Q: What does SCAN give for Cr5Ge3 in I4/mcm?
A: The mean atomic volume is 14.2 A^3/atom.

Task: estimate the r2SCAN result for LuNiC2 in Amm2.
Answer: mean atomic volume 11.4 A^3/atom